[DFT (r2SCAN)] rhombohedral RhPt (R3̄m, #166): resistivity ρ at 300 K = 8 μΩ-cm
[DFT (r2SCAN)] rhombohedral Ti₂AlN (R3̄m, #166): resistivity ρ at 300 K = 22 μΩ-cm; vs measured: Ti2AlN (P63/mmc): resistivity 25 μΩ cm (300 K, residual resistivity ratio 8.6)
[DFT (r2SCAN)] cubic vanadium (Fd3̄m, #227) (remark: doubtful): resistivity ρ at 300 K = 108 μΩ-cm; vs measured: V (Im-3m): resistivity 19.6 μΩ cm (electrical conductivity)
[DFT (r2SCAN)] rhombohedral ZrPtSi₂ (R3̄m, #166): resistivity ρ at 300 K = 22 μΩ-cm
[DFT (r2SCAN)] orthorhombic IrAl₃ (Cmcm, #63): resistivity ρ at 300 K = 15 μΩ-cm
[DFT (PBEsol)] hexagonal CaNi₂Ga (P6₃/mmc, #194): resistivity ρ at 300 K = 12 μΩ-cm
[DFT (r2SCAN)] hexagonal Mg₃In (P6₃/mmc, #194): resistivity ρ at 300 K = 10 μΩ-cm
[DFT (PBEsol)] tetragonal SrIrAl₄Si₂ (P4/mmm, #123), on the lattice of CaIrAl4Si2: resistivity ρ at 300 K = 27 μΩ-cm